DFT results

Calculations on a MoIr₂(001) slab [I4₁/amd, No. 141] (5.8 Å thick layer) with PBEsol yield a DOS within ~0.2 eV of EF of 1.387 states/eV per atom.

Calculations on Zr₂Sn [P4/nmm, No. 129] with r²SCAN yield an a of 4.136 Å, a unit-cell parameter c of 8.069 Å, a mass density of 7.247 g/cm3, a mean NN distance of 2.946 Å and a smallest interatomic separation of 2.924 Å.

With HSE06, we obtain for a scandium substitutional on calcium in Ca₂Pt₃CuGa₄ [P4̄m2, No. 115] (1 of 8 replaced) a substitution energy E_sub of 0.3 eV.

Calculations on the neutral barium vacancy in Ba₂SrPt₇B₂ [C2/m, No. 12] (36-atom supercell) with HSE06 yield a DOS within ~0.4 eV of EF of 0.211 states/eV per atom.

With PET-OMat-S (machine-learned potential), we obtain for ordered Ba₀.₅Sr₀.₂₅Ca₀.₂₅Te [P2/m, No. 10] a G_VRH of 18.16 GPa, a Hill Young's modulus EH of 45.44 GPa and a Voigt-Reuss-Hill Poisson ratio ν_VRH of 0.251.

With r2SCAN0, we obtain for ordered YAgSe₀.₅S₀.₅Te [Cm, No. 8] a calculated E_gap of 3.3 eV.

Calculations on a NaHgSe(010) slab [C2/m, No. 12] (5.4 Å thick layer) with HSE06 yield a calculated direct band gap of 2.816 eV.

With PBEsol, we obtain for LiAg3Pb4Te4F4 [I-42m] an enthalpy of formation of -1.1 eV/atom.

With PBEsol, we obtain for Mn₂FeRuNi₂Ga₂ [P4̄m2, No. 115] an E_mix (ref. MnRuNiGa and MnFeNiGa, both F4̄3m) of -1.673 meV/atom.

With PBEsol, we obtain for ordered Rb₂S₀.₅Se₀.₅ [P4/mmm, No. 123] (remark: without LO-TO splitting) an ω_max(Γ) of 157 cm-1.

Calculations on the neutral hafnium vacancy (site 1 of 4) in ordered Hf₀.₈Zr₀.₂S₁.₈Te₀.₂ [P3m1, No. 156] (45-atom supercell) with r2SCAN+D3(BJ) yield a mean radial displacement of the defect's first coordination shell (positive outward) of 0.072 Å and a maximum host-atom displacement Δr_max of 0.726 Å.

With r²SCAN, we obtain for a RuIr₄(110) slab [I4/m, No. 87] (17.1 Å thick layer) a DOS within ~0.2 eV of EF of 0.995 states/eV per atom.

Calculations on a tellurium substitutional on arsenic (site 4 of 4) in BiAs₂S₄ [P1, No. 1] (1 of 8 replaced) with rev-vdW-DF2 yield a net μ_spin per cell of 0.998 Bohr magnetons and a maximum atom-resolved spin moment of 0.249 Bohr magnetons.

Calculations on Na₃ErCl₆ [P2₁/c, No. 14] with HSE06 yield a magnetic moment per atom of 0.3 μB/atom.

With LDA, we obtain for Pb2GeBr6 [P-31m] a cell volume per atom of 31 A^3/atom.

With r2SCAN+rVV10, we obtain for the (11-20) surface of SrNiF6 [R-3m] (3.6 Å film) a specific surface energy of 0.4 J/m².

With HSE06, we obtain for the neutral tantalum vacancy in TaRhNi₄ [F4̄3m, No. 216] (pure-element reservoirs, 24-atom supercell) (remark: doubtful: it includes the strain energy of another functional's geometry) a formation energy of 3.2 eV.

Calculations on a gallium substitutional on zinc (14-fold site) in Rh₃NiZn₄ [P4/mmm, No. 123] (dopant: Ga, 6.25%) with r²SCAN yield a DOS within ~0.4 eV of EF of 0.508 states/eV per atom.

With PET-OMat-S (machine-learned potential), we obtain for Fe4CoNi11 [P4/mmm] an enthalpy of formation of -0.1 eV/atom.

With LDA+U, we obtain for the neutral vanadium vacancy in a sheet of MgV₂O₂F₈ (26-atom supercell) (remark: doubtful) an electron affinity (EA) of 9.2 eV.

Calculations on a CoNiCu(100) slab [P4/nmm, No. 129] (4.9 Å thick layer) with PBEsol yield a DOS within ~0.2 eV of EF of 1.018 states/eV per atom, a spin polarisation of the electronic states near the Fermi level of -62.81 % and a maximum atom-resolved spin moment of 1.881 Bohr magnetons.

Calculations on the (11-20) surface of CaHgI2 [R-3m] (6.6 Å film) with HSE06 yield an E_vac − E_VBM of 6.2 eV.

Calculations on a (110) film of FeCo5Al4 (about 8 Å thick, with Sn for the outermost Al) with PBEsol yield a WF of 4.4 eV.

Calculations on Ge substituting for Ga (site 2 of 3) in MgLa2Zn3Ga4 [C222] (1 in 12) with r²SCAN yield a substitution energy E_sub of 0.1 eV.

Calculations on an aluminum(III) oxide(010) slab [P2₁/c, No. 14] (6.0 Å thick layer) with r²SCAN yield an E_vac − E_VBM of 7.9 eV.

Calculations on a lanthanum substitutional on yttrium in Ba₂YPdO₆ [Fm3̄m, No. 225] (1 of 4 replaced) with r²SCAN yield an a of 8.403 Å, a mean distance between the dopant and its 6 nearest neighbours of 2.272 Å and a ΔV_atom/V_atom of 2.044 %.

With SevenNet-l3i5 (machine-learned potential), we obtain for Ba₂InO₄ [I4/mmm, No. 139] an enthalpy of formation of -2.0 eV/atom.

Calculations on Ta₁₅Ru [Pm3̄m, No. 221] with HSE03 yield a DOS within ~0.4 eV of EF of 1.037 states/eV per atom.

With HSE06, we obtain for ordered Ba₃Mo₁.₅W₀.₅O₉ [R3, No. 146] an E_mix (ref. Ba₃W₂O₉ and Ba₃Mo₂O₉, both R3̄c) of -0.651 meV/atom.

Calculations on an iridium substitutional on silver in monoclinic disilver carbonate (dopant: Ir, 12.5%) with HLE17 yield a net μ_spin per cell of 2.006 Bohr magnetons and a maximum atom-resolved spin moment of 1.510 Bohr magnetons.

With r²SCAN, we obtain for Ru₃IrS₈ [R3̄, No. 148] an enthalpy of formation of -0.7 eV/atom.

With PET-OMat-S (machine-learned potential), we obtain for a manganese substitutional on platinum in PtPd₂Al [I4/mcm, No. 140] (1 of 8 replaced) a substitution energy E_sub of 0.4 eV.